Calculated properties

double perovskite Ba2MnMoO6 / r2SCAN+U / slope of E_g versus pressure -50.3 meV/GPa / theoretical dE_g/d ln V 6.71 eV / theoretical V(∂E_g^dir/∂V) 6.71 eV / logarithmic volume derivative of the magnetic moment 0.13 / K 133 GPa